Computed values

With r2SCAN, we obtain for an O vacancy near the interface of HfO2/SiO2 on Si(001) (0.1 Å into the amorphous SiO2 from interface 2, the first interface of SiO2 with HfO2, at a site bonded to 2 Hf + 1 Si) (remark: one site in one model; shallow levels aren't counted) a stable charge with the Fermi level at the VBM of Si of 2 e and a stable charge with the Fermi level at the CBM of Si of 0.00 e.
Calculations on interstitial H near the interface of SiO2 on Si(110) (0.0 Å into the Si from interface 2, bonded to 1 O at charge +1, bonded to 1 Si at charge -1) with HSE06 (remark: one site in one model; shallow levels aren't counted; its depth differs with its charge) yield a stable charge with the Fermi level at the VBM of Si of 1 e and a stable charge with the Fermi level at the CBM of Si of -1 e.